Computed values

MS-B86bl predicts that a neutral N<sub>i</sub> center in Al<sub>5</sub>Ag<sub>2</sub> (I4/mmm) (35-atom cell, Ag-rich) (remark: doubtful: it includes the strain energy of another functional's geometry) has an E<sub>form</sub> of -0.53 eV.
r2SCAN predicts that a neutral I<sub>Na</sub> center in GaIn<sub>2</sub>NaI<sub>4</sub> (P2/m) (32-atom cell, from the pure elements) (remark: doubtful: it includes the strain energy of another functional's geometry) has an E<sub>form</sub> of 3.37 eV.
HSE12s gives the Pd<sub>6</sub>La<sub>2</sub>B (0001) surface (P-3m1) (21.2 Å film) (remark: doubtful: it includes the strain energy of another functional's geometry) an E<sub>surf</sub> of 0.87 J/m2.
r²SCAN+D3(BJ) predicts that a neutral Ti<sub>Zr</sub> center in VTiZr<sub>2</sub>S<sub>8</sub> (P-3m1) (36-atom cell) (remark: doubtful: the cells may differ in a second way, such as a distortion that only some of them made, so their differences needn't come from the stated change) has a maximum host-atom displacement Δr<sub>max</sub> of 0.185 Å.
HSEsol gives the ZnNb<sub>2</sub>Hf<sub>2</sub> (110) surface (I4/mmm) (9.4 Å film) an electron work function of 4.57 eV.
r2SCAN predicts that a Mo<sub>Nb</sub> center in NbGaO<sub>4</sub> (I-4) (1 in 4) has a lattice constant a of 6.009 Å, a c lattice constant of 8.215 Å, an average nearest-neighbor distance at the 4-coordinate dopant site of 1.816 Å and a volumetric strain based on volume per atom of -1.451 %.
AM05 gives the ZnMgSSe (10-10) surface (P6<sub>3</sub>mc) (6.9 Å film) a CBM depth below vacuum of 3.58 eV.
HISS predicts that the Al<sub>2</sub>InB<sub>2</sub>As<sub>5</sub> (11-20) surface (R3m) (7.6 Å film) has a CBM depth below vacuum of 4.06 eV.
LDA gives CoSn2 (I4/mcm) (remark: doubtful: it includes the strain energy of another functional's geometry) a formation energy per atom of -0.06 eV per atom.
rVV10 gives a two-dimensional (2D) nanosheet of SnSSe (C2/c) (3 layers) a directional harmonic mean hole mass ⟨1/m<sub>h</sub>*⟩⁻¹ of 2.165 mₑ.
MGGAC gives VGe<sub>2</sub> (P6<sub>2</sub>22) an electronic density of states near the Fermi level (within about 0.4 eV) of 0.475 states/eV per atom.
r2SCAN gives a neutral Vac<sub>Zr</sub> center in W<sub>4</sub>NbZr (F-43m) (24-atom cell) an average displacement of first-nearest-neighbor atoms away from the defect site of -0.027 Å and a maximum host-atom displacement Δr<sub>max</sub> of 0.028 Å.
AM05 predicts that the PtSrBaO<sub>3</sub> (100) surface (C2/m) (19.4 Å film) has a theoretical minimum direct band gap of 0.764 eV.
r²SCAN+SOC predicts that a Cd<sub>Ga</sub> center in AlGaPdLa (R3m) (1 in 8) has an electronic density of states near the Fermi level (within about 0.4 eV) of 0.662 states/eV per atom.
HSE06 gives In<sub>2</sub>Au<sub>5</sub>Co (Pm) an electronic density of states near the Fermi level (within about 0.4 eV) of 0.254 states/eV per atom, a spin polarisation of the electronic states near the Fermi level of -2.14 % and a largest single-site spin moment (m<sub>max</sub>) of 1.998 μB.
HSE06 predicts that PtRu (R-3m) has an electronic density of states near the Fermi level (within about 0.2 eV) of 0.910 states/eV per atom and an average electron speed at the Fermi level of 6.355 10⁵ m/s.
PET-MAD-S 1.6 (machine-learned potential) gives a neutral Pt<sub>In</sub> center in InPtZr (F-43m) (24-atom cell, from the pure elements) an E<sub>form</sub> of 0.74 eV.
r²SCAN+rVV10 gives LaFeCN (P4/nmm) a formation energy per atom of -0.57 eV per atom.
r²SCAN+D4 predicts that the Ga<sub>3</sub>N<sub>2</sub>P (110) surface (Cmc2<sub>1</sub>) (10.2 Å film) has an E<sub>surf</sub> of 1.30 J/m2.
PBEsol gives a neutral As vacancy (site 1 of 3) in Ga8As3Sb5 (P1) (32-atom cell) an electronic density of states near the Fermi level (within about 0.4 eV) of 0.134 states/eV per atom.
r2SCAN gives the (100) surface of Au7CuAl2 (I4/mmm) (8.3 Å film) an average nearest-neighbor distance ⟨d<sub>NN</sub>⟩ of 2.588 Å, a film thickness t from the outermost nuclear positions of 6.566 Å and a minimum interatomic distance of 2.519 Å.
PBEsol gives a Ge<sub>P</sub> center (site 4 of 8) in Nb<sub>5</sub>Ta<sub>3</sub>P<sub>8</sub> (Cm) (1 in 16) a ΔE<sub>sub</sub> of 1.87 eV.
PBEsol predicts that the SnSrRb<sub>2</sub>Te<sub>4</sub> (001) surface (I-42m) (11.9 Å film) has a CBM depth below vacuum of 4.19 eV.
PBEsol gives a neutral Vac<sub>Pd</sub> center in ZnNiPd<sub>2</sub> (P4/mmm) (32-atom cell) an electronic density of states near the Fermi level (within about 0.4 eV) of 1.029 states/eV per atom, a spin polarisation of the electronic states near the Fermi level of -31.13 %, a net μ<sub>spin</sub> per cell of 3.409 μB and a largest single-site spin moment (m<sub>max</sub>) of 0.458 μB.